First-principles data

* Rb3NbSe4 (space group I-43m): PBEsol+DMFT largest long-lived d-shell local moment in the paramagnetic state 0.026 μB, maximum instantaneous local moment of a d shell 1.663 μB
* Nb2Se3Te (space group P-6m2): PBEsol+DMFT largest long-lived d-shell local moment in the paramagnetic state 0.330 μB, maximum instantaneous local moment of a d shell 1.764 μB, mass enhancement m*/m 1.203
* cobalt monogermanide (CoGe) (space group Pnma): PBEsol+DMFT largest long-lived d-shell local moment in the paramagnetic state 0.206 μB, maximum instantaneous local moment of a d shell 1.377 μB, mass enhancement m*/m 1.429
* RhCu (space group P4/mmm): PBEsol+DMFT largest long-lived d-shell local moment in the paramagnetic state 0.304 μB, maximum instantaneous local moment of a d shell 1.267 μB, mass enhancement m*/m 1.382
* HfTiGe2 (space group R-3m): PBEsol+DMFT largest long-lived d-shell local moment in the paramagnetic state 0.048 μB, maximum instantaneous local moment of a d shell 1.556 μB, mass enhancement m*/m 1.065
* V3ZrS5Te3 (space group P3m1), in the Hf3ZrS5Te3 lattice: PBEsol+DMFT largest long-lived d-shell local moment in the paramagnetic state 1.504 μB, maximum instantaneous local moment of a d shell 2.172 μB, mass enhancement m*/m 2.683
* Zr3NbSi4 (space group Pm): PBEsol+DMFT largest long-lived d-shell local moment in the paramagnetic state 0.047 μB, maximum instantaneous local moment of a d shell 1.725 μB, mass enhancement m*/m 1.032
* MoTeS4 (space group P2/m), +2% (100) biaxial strain: PBEsol+DMFT largest long-lived d-shell local moment in the paramagnetic state 1.767 μB, maximum instantaneous local moment of a d shell 2.364 μB
* NbVAu8 (space group Cmmm): PBEsol+DMFT largest long-lived d-shell local moment in the paramagnetic state 1.142 μB, maximum instantaneous local moment of a d shell 2.229 μB, mass enhancement m*/m 1.594
* SrRu2Si2 (space group I4/mmm): PBEsol+DMFT largest long-lived d-shell local moment in the paramagnetic state 0.050 μB, maximum instantaneous local moment of a d shell 1.393 μB, mass enhancement m*/m 1.079
* V5FeRu2 (space group Cmmm): PBEsol+DMFT largest long-lived d-shell local moment in the paramagnetic state 0.578 μB, maximum instantaneous local moment of a d shell 1.864 μB, mass enhancement m*/m 1.396
* Rb2VF4 (space group I4/mmm), +1% (001) biaxial strain: PBEsol+DMFT largest long-lived d-shell local moment in the paramagnetic state 2.982 μB, maximum instantaneous local moment of a d shell 3.012 μB
* PdAu3 (space group I4/mmm): PBEsol+DMFT largest long-lived d-shell local moment in the paramagnetic state 0.008 μB, maximum instantaneous local moment of a d shell 0.622 μB, mass enhancement m*/m 1.013
* VNiIrPt (space group Pmmm): PBEsol+DMFT largest long-lived d-shell local moment in the paramagnetic state 0.424 μB, maximum instantaneous local moment of a d shell 1.869 μB, mass enhancement m*/m 1.388
* Zr2TiN (space group P63/mmc): PBEsol+DMFT largest long-lived d-shell local moment in the paramagnetic state 0.220 μB, maximum instantaneous local moment of a d shell 1.665 μB, mass enhancement m*/m 1.145
* MnZnSn2O6 (space group R3): PBEsol+DMFT largest long-lived d-shell local moment in the paramagnetic state 4.857 μB, maximum instantaneous local moment of a d shell 4.872 μB